Calculated properties

formula; space group; system; functional; remark; result
α-alumina; -; oxygen-site fluorine adjacent to aluminum-site zirconium, charge -2, atom: Al with 1 F at 1.81 Å and 5 O at 1.97 to 2.10 Å, 1.8 Å from the defect; HSE06 ΔSCF on r2SCAN geometries; such values missed their lab check, which had only other elements; Al 2p core-level shift relative to the perfect crystal -1.77 eV
ordered Hf0.5Zr0.5O2; Pc, no. 7; zirconium-site aluminum adjacent to hafnium-site titanium, polar orthorhombic phase, Hf and Zr in alternate (001) planes, charge -1, atom: Al with 6 O at 1.91 to 2.10 Å, part of the defect; r2SCAN ΔSCF; such values missed their lab check, which had only other elements; "Al 2p core-level shift with respect to Al_Hf in the -1 charge state -0.07 eV; initial-state term of ΔEB(Al 2p) (reference: Al on the Hf site, defect charge -1) -0.09 eV; final-state component of the Al 2p CLS (vs. Al_Hf with q = -1) 0.02 eV"
cubic aluminum arsenide; -; arsenic-site sulfur, charge +1, atom: Al with 3 As at 2.44 Å and 1 S at 2.47 Å, 2.5 Å from the defect; HSE06 ΔSCF on r2SCAN geometries; "such values missed their lab check, which had only other elements; one k-point can split like atoms by about 0.3 eV"; Al 2p core-level shift relative to the perfect crystal 0.91 eV
amorphous ZrO2 on amorphous Al2O3; -; "Al atom (bonded to 5 O at 1.78 to 1.96 Å; 3.5 Å from the defect's centre; 2.3 Å into the amorphous Al2O3 from the interface) at interstitial H (charge +1; 1.8 Å into the amorphous Al2O3 from the interface) in a stack"; r2SCAN ΔSCF on HSE06 geometries; "atoms' shifts narrowly missed their lab check; one small model of the interface; the frozen core made Al's shifts 12% off in test molecules"; Al 2p binding energy shift relative to the average inside the defect-free amorphous Al2O3 0.39 eV
Al2O3 (amorphous) on Ga2O3(-201) (β phase); -; "Al atom (bonded to 2 F at 1.78 to 1.92 Å and 3 O at 1.78 to 1.83 Å; bonded to the added F; 0.6 Å into the amorphous Al2O3 from the interface) at an O vacancy with added 2 F (charge 0; 0.9 Å into the amorphous Al2O3 from the interface) in a stack"; r2SCAN ΔSCF on HSE06 geometries; "atoms' shifts narrowly missed their lab check; one small model of the interface; the glass has partly ordered; the frozen core made Al's shifts 12% off in test molecules"; Al 2p binding energy shift relative to the average inside the defect-free amorphous Al2O3 0.48 eV
alpha-quartz germanium dioxide; P3121, no. 152; germanium-site aluminum adjacent to oxygen-site fluorine, charge 0, atom: Al with 3 O at 1.70 to 1.72 Å and 1 F at 1.87 Å, part of the defect; r2SCAN ΔSCF; such values missed their lab check, which had only other elements; "Al 2p core-level shift with respect to Al_Ge in the -1 charge state 1.65 eV; initial-state term of ΔEB(Al 2p) (reference: Al on the Ge site, defect charge -1) 1.55 eV; final-state component of the Al 2p CLS (vs. Al_Ge with q = -1) 0.10 eV"
sphalerite zinc selenide; -; zinc-site aluminum adjacent to zinc-site indium, charge 0, atom: Al with 4 Se at 2.45 to 2.58 Å and 1 In at 2.76 Å, part of the defect; HSE06 ΔSCF on r2SCAN geometries; such values missed their lab check, which had only other elements; Al 2p core-level shift with respect to Al_Zn in the +1 charge state -0.79 eV
wurtzite AlN; P63mc; S on N's site next to S on N's site, charge 0, atom: Al with 2 N at 1.86 to 1.87 Å, 2 S at 2.22 to 2.42 Å and 2 Al at 2.45 to 2.63 Å, 2.2 Å from the defect; PBEsol ΔSCF on r2SCAN geometries; such values missed their lab check, which had only other elements; Al 2p core-level shift relative to the perfect crystal -1.21 eV
diamond-cubic germanium; -; substitutional aluminum dopant adjacent to a substitutional antimony dopant, at the measured lattice, charge 0, atom: Al with 3 Ge at 2.43 Å and 1 Sb at 2.63 Å, part of the defect; HSE06 ΔSCF on r2SCAN geometries; "such values missed their lab check, which had only other elements; one k-point can split like atoms by about 0.3 eV"; Al 2p core-level shift with respect to Al_Ge in the -1 charge state 0.46 eV
4H-SiC; P63mc; Al on Si's site next to As on Si's site, 4H polytype, charge 0, on the Si site with 4 C at 1.89 to 1.90 Å and the Si site with 4 C at 1.88 to 1.89 Å, atom: Al with 4 C at 1.97 to 1.99 Å, part of the defect; r2SCAN ΔSCF; such values missed their lab check, which had only other elements; "Al 2p core-level shift with respect to Al_Si in the -1 charge state 0.42 eV; initial-state term of ΔEB(Al 2p) (reference: Al on the Si site, defect charge -1) 0.42 eV; final-state component of the Al 2p CLS (vs. Al_Si with q = -1) 0.00 eV"
amorphous Al2O3 with an amorphous HfO2 overlayer; -; "Al atom (bonded to 3 O at 1.84 to 1.85 Å; 1.8 Å from the defect's centre; at the interface) at an O vacancy (charge 0; 0.5 Å into the amorphous HfO2 from the interface) in a stack"; r2SCAN ΔSCF on HSE06 geometries; "atoms' shifts narrowly missed their lab check; one small model of the interface; the frozen core made Al's shifts 12% off in test molecules"; EB(Al 2p, with defect) − EB(Al 2p, same atom without defect) -1.34 eV
amorphous Al2O3 on amorphous SiO2; -; "Al atom (bonded to 4 O at 1.73 to 1.85 Å; 2.3 Å from the defect's centre; 3.6 Å into the amorphous Al2O3 from the interface) at an O vacancy (charge 0; 5.2 Å into the amorphous Al2O3 from the interface) in a stack"; r2SCAN ΔSCF on HSE06 geometries; "atoms' shifts narrowly missed their lab check; one small model of the interface; the frozen core made Al's shifts 12% off in test molecules"; Al 2p binding energy shift relative to the average inside the defect-free amorphous Al2O3 -0.04 eV
cubic Y2O3; Ia-3; Al on Y's site next to Hf on Y's site, charge +1, on the Y site with 6 O at 2.25 to 2.33 Å and the Y site with 6 O at 2.28 Å, atom: Al with 4 O at 1.81 to 1.91 Å, part of the defect; HSE06 ΔSCF on r2SCAN geometries; such values missed their lab check, which had only other elements; Al 2p core-level shift with respect to Al_Y in the 0 charge state 0.43 eV
Si3N4/Al0.25Ga0.75N (polar faces); -; "Al atom (bonded to 4 N at 1.89 to 1.91 Å; 3.3 Å from the defect's centre; 3.3 Å into the Al0.25Ga0.75N from the interface at the metal face (0001) of Al0.25Ga0.75N) at interstitial H (charge +1; 1.4 Å into the Al0.25Ga0.75N from the interface at the metal face (0001) of Al0.25Ga0.75N) in a stack"; r2SCAN ΔSCF on HSE06 geometries; "atoms' shifts narrowly missed their lab check; one small model of the interface; the frozen core made Al's shifts 12% off in test molecules"; EB(Al 2p, with defect) − EB(Al 2p, same atom without defect) 0.43 eV
Al2O3 on As-terminated In0.5Ga0.5As(001); -; "Al atom (bonded to 2 O at 1.78 to 1.82 Å, 1 F at 1.88 Å and 1 As at 2.45 Å; bonded to the added F; 1.1 Å into the amorphous Al2O3 from the interface) at an O vacancy with added F (charge +1; 0.9 Å into the amorphous Al2O3 from the interface) in a stack"; r2SCAN ΔSCF on HSE06 geometries; "atoms' shifts narrowly missed their lab check; one small model of the interface; the alloy is an ordered stand-in; the frozen core made Al's shifts 12% off in test molecules"; EB(Al 2p, with defect) − EB(Al 2p, same atom without defect) 1.03 eV
amorphous HfO2 between Ti3AlC(001) electrodes; -; "Al atom (bonded to 1 O at 1.82 Å and 8 Ti at 2.70 to 3.16 Å; bonded to the added O; in the electrode's outer plane) at interstitial O (1.8 Å into the amorphous HfO2 from the electrode's outer plane) in a stack"; LAK ΔSCF on r2SCAN geometries; "atoms' shifts narrowly missed their lab check; one small model of the interface; the stack's own moments are left out; the frozen core made Al's shifts 12% off in test molecules"; ΔBE of Al 2p (reference: mean line inside the electrode, defect absent) 0.50 eV